Simulation summary

Q: What does TASK on r2SCAN geometries give for bulk AlN (P63mc) in which thallium occupies 2.78% of the aluminum positions (impurity density 1.3×10²¹ cm⁻³) (periodic dopants in the neutral charge state, lattice vectors of the r2SCAN-relaxed undoped host, spin-orbit effects omitted) (remark: not checked against measurements)?
A: The computed average energy of the Tl s in-gap band measured from the valence-band maximum is 4.80 eV, the computed minimum energy of the Tl s in-gap band above the VBM is 4.56 eV, the computed upper edge of the Tl s impurity band in the gap, above the VBM is 4.91 eV, the occupation fraction of the Tl s-derived gap state is 0.0 % and the Tl-projected weight of the Tl s-derived gap state is 41 %.